{"formula": "low-density non-crystalline InGaZnO4 (mass density 5.53 g/cm³)", "case": "H atom (neighbours Zn at 1.79 Å (which has 4 O), Zn at 1.82 Å (4 O); nearest O at 2.42 and 2.57 Å) with the most spin in its sphere at interstitial H (charge 0; as H on metal; nearest metals Zn at 1.8 Å, Zn at 1.8 Å, Zn at 3.4 Å, Zn at 3.4 Å and Ga at 3.5 Å)", "xc": "r²SCAN", "remark": "a learned potential made the glass; this form is never the stable one in HSE06", "s contribution to the local spin moment in the PAW sphere [electrons]": 0.233}